Simulation summary

Y2Ti4O11 (space group C2/c, no. 15), mobile holes (h⁺) / HSE06 + spin-orbit coupling (remark: The holes are so heavy that they may hop rather than move in bands, which the calculation assumes) / Seebeck coefficient α for a doping density of 1e+18/cm³ at 900 K 850 uV/K / Seebeck coefficient α for a doping density of 1e+19/cm³ at 900 K 652 uV/K / Seebeck coefficient α for a doping density of 1e+20/cm³ at 900 K 454 uV/K / Seebeck coefficient α for a doping density of 1e+21/cm³ at 900 K 258 uV/K
thallium(I) orthovanadate (Tl3VO4) (space group Imm2, no. 44), mobile holes (h⁺) / HSE06 + spin-orbit coupling / Seebeck coefficient α for a doping density of 1e+18/cm³ at 900 K 725 uV/K / Seebeck coefficient α for a doping density of 1e+19/cm³ at 900 K 527 uV/K / Seebeck coefficient α for a doping density of 1e+20/cm³ at 900 K 331 uV/K / Seebeck coefficient α for a doping density of 1e+21/cm³ at 900 K 153 uV/K
Sr3Sn2O7 (space group I4/mmm, no. 139), negative charge carriers (e⁻) / r2SCAN + spin-orbit coupling / Seebeck coefficient α for a doping density of 1e+18/cm³ at 900 K -506 uV/K / Seebeck coefficient α for a doping density of 1e+19/cm³ at 900 K -310 uV/K / Seebeck coefficient α for a doping density of 1e+20/cm³ at 900 K -135 uV/K
LaAlH6 (space group R-3m, no. 166), mobile holes (h⁺) / HSE06 + spin-orbit coupling / Seebeck coefficient α for a doping density of 1e+18/cm³ at 900 K 749 uV/K / Seebeck coefficient α for a doping density of 1e+19/cm³ at 900 K 551 uV/K / Seebeck coefficient α for a doping density of 1e+20/cm³ at 900 K 355 uV/K / Seebeck coefficient α for a doping density of 1e+21/cm³ at 900 K 178 uV/K